DFT results

| formula | symmetry | case | functional | remark | result |
|---|---|---|---|---|---|
| Al₂AsSb | No. 12 | germanium dopant on an antimony site (Ge_Sb), sublattice concentration 1/18 | HSE06 | - | N(E) within ~0.4 eV of E_F 0.309 states/eV per atom |
| CoAg4Al3 | R3m | neutral Al-on-Ag antisite (site 1 of 4), 32-atom cell, from the pure elements | PBEsol | - | E_f 0.13 eV |
| Pt₇Sc₃Si₄ | No. 2 | zirconium dopant on a scandium site (Zr_Sc) (16-fold site), sublattice concentration 1/6 | r2SCAN | - | cell parameter a 3.927 Å; b lattice parameter 7.730 Å; lattice constant c 8.152 Å; avg. dopant–NN distance (16 neighbors) 3.140 Å; lattice volume change on a per-atom basis -0.191 % |
| Ga₂PtRh₃ | No. 10 | neutral missing platinum atom (V_Pt), vs. pure elements, 24 atoms/cell | r2SCAN+rVV10 | doubtful: it includes the strain energy of another functional's geometry | E_f 1.94 eV |
| AlCuF₆ | No. 148 | (112̄0) facet, 4.8 Å thin film | PBEsol | - | E_surf 0.57 J/m^2 |
| HgNaRb₂F₆ | No. 87 | (100) facet, 9.2 Å thin film | vdW-DF3-opt2 | doubtful: it includes the strain energy of another functional's geometry | E_surf 0.42 J/m^2 |
| GaScAlN2P | Cm | - | PET-OMAD-S (machine-learned potential) | - | G_Hill 45.09 GPa; Hill-averaged Young's modulus 120.2 GPa; largest normal-mode wavenumber at the simulation cell's Brillouin-zone center 687.6 cm-1; VRH Poisson's ratio 0.333; longitudinal wave velocity of the polycrystalline aggregate 6.952 km s⁻¹; transverse acoustic velocity v_T in polycrystalline form 3.478 km s⁻¹ |
| In2BiTe | Cmcm | (110) surface, 9.1 Å film | HSE06 | doubtful | workfunction 4.40 eV |
| HgCaSrAs₂ | No. 36 | (110) facet, 12.7 Å thin film | SG4 | - | valence band maximum below the vacuum level 3.01 eV |
| InRu₂Ta | No. 123 | - | PBEsol+DMFT | - | largest screened d-shell local moment in the paramagnetic phase 0.058 Bohr magnetons; maximum equal-time d-shell moment 1.470 Bohr magnetons |
| Ni₃Pt₄Co₂ | No. 12 | (001) facet, 12.8 Å thin film | HSE06 | - | calculated band-gap energy 0.00 eV |
| MnCa₂I₆ | - | free-standing 2D crystal | HLE16 | - | highest spin moment of any atom 4.619 Bohr magnetons |